Task: estimate the r2SCAN result for rhombohedral Al2PSb in R3m (with the lattice vectors of Ga2PSb).
Answer: average nearest-neighbor distance 2.442 angstrom and Al-site bond length averaged over the 4 nearest neighbours 2.518 angstrom